| Compound | Symmetry | Case | Method | Remark | Result | observed |
|---|---|---|---|---|---|---|
| Ag1 Cd2 Ga1 S4 | I4̄2m, No. 121 | (100) slab, 8.6 Å film | HSE06 | - | calculated lowest direct band-gap energy E_dir 2.465 eV | bulk Ag1 Cd2 Ga1 S4 (orthorhombic, Pmn21): optical gap 2.15 eV (300 K) |
| Pd5Si | Cmcm | neutral Pd vacancy (next to 2 Si), 36-atom cell, Pd-rich | PBEsol | - | defect formation enthalpy ΔHf 1.87 eV | - |
| Br2 Cl4 K2 Mn1 | I4/mmm, No. 139 | (101) slab, 17.0 Å film | HSE06 | - | avg. NN distance rNN 2.550 Å; slab thickness d between the centres of the outermost atoms 14.96 Å; shortest interatomic distance 2.268 Å | - |
| B1 H3 Na1 | P1̄, No. 2 | Li_Na, 1 in 12 | PBEsol+D3 | doubtful: it includes the strain energy of another functional's geometry | energy of substitution 0.05 eV | - |
| Al3 Bi1 Ga1 P3 | Cm, No. 8 | - | SevenNet-l3i5 (machine-learned potential) | - | atomic volume 23.4 Å3/atom | - |
| Fe2 Mn1 N1 Sn1 | P4/mmm, No. 123 | Co_Fe, 1 in 12 | PET-OMat-S (machine-learned potential) | - | energy of substitution -0.03 eV | - |
| tetragonal CsTcO₄ | - | (001) slab, 13.9 Å film | rSCAN | - | electron affinity 3.74 eV | - |
| ordered Sc₀.₂Al₀.₈N | Cm, No. 8 | O_N (site 4 of 5), 1 in 15 | PBEsol | doubtful | total magnetic moment per cell 0.251 μ_B; max. atomic spin moment ms 0.031 μ_B | - |
| SiSe2 | P-4m2 | sheet, 3 layers | LDA+SOC | - | electron affinity 4.10 eV | - |
| In2Te5 | P1 | - | SOGGA | - | calculated largest spacing between adjacent energy levels near the Fermi level 0.815 eV; calculated energy gap between occupied and unoccupied states 0.815 eV | - |
| Ni1 O4 S1 | Cmcm, No. 63 | Ni_S×, 36-atom cell, from the pure elements | r2SCAN+rVV10 | not the ground state; doubtful: it includes the strain energy of another functional's geometry | defect formation enthalpy ΔHf 6.28 eV | - |
| cubic AlP | - | - | r²SCAN | - | calculated bandgap 1.93 eV | band gap 2.45 eV (zincblende, 298 K, indirect) |
| Au1 Cu1 Sn1 | F4̄3m, No. 216 | Au_Cu×, 24-atom cell, from the pure elements | WC | doubtful: it includes the strain energy of another functional's geometry | defect formation enthalpy ΔHf 0.05 eV | - |
| Cd3 S2 Se1 | Cc, No. 9 | (010) slab, 3.6 Å film | r²SCAN | - | VBM depth below vacuum 5.92 eV | - |
| S1 Se2 | P2₁, No. 4 | V_Se× (site 2 of 2), 48-atom cell, S-rich | r2SCAN+D4+SOC | doubtful: it includes the strain energy of another functional's geometry | defect formation enthalpy ΔHf 1.47 eV | - |
| Ag1 Al2 Mn1 | P4/mmm, No. 123 | (110) slab, 9.8 Å film | LDA | - | net spin moment 0.62 μB/atom | - |